First-principles data

compound, system, method, remark, position of the +1/0 charge transition level relative to the valence-band maximum of 4H-SiC [eV]
O vacancy with added Cl near the interface of nitrided SiO2 on the polar faces of 4H-SiC, "0.9 Å deep in nitrided amorphous SiO2, counted from interface 1 (Si face (0001) of 4H-SiC)", r²SCAN, one site in one model; the same calculation in HSE06 missed its lab check, 2.14